Calculated properties

With PBE0-D3(BJ), we obtain for the gas-phase reaction Rh(iPr-amd)(cod) → Rh(cod) + iPr-amd (cod: 1,5-cyclooctadiene, iPr-amd: N,N'-diisopropylacetamidinato) a shortest Rh-N distance to the leaving ligand in the reactant of 2.082 Å, a maximum Rh–N bond distance to the dissociating ligand in the undissociated reactant of 2.094 Å, a total Wiberg-Mayer bond order to the leaving ligand of 0.82, a Bader fragment charge of the leaving ligand before dissociation of -0.47 e and an electronic dissociation energy to unrelaxed fragments of 421 kJ mol⁻¹.